First-principles data

compound	theory	remark	ΔH‡ (298 K, singlet path, vs. separated reactants) [kJ/mol]
the gas-phase protolysis SiCl4 + HCOOH → SiCl3OCHO + HCl	PW6B95-D3(BJ)//ωB97X-D3(BJ)	the same calculation in ωB97M-V missed its lab check on activation energies	75.4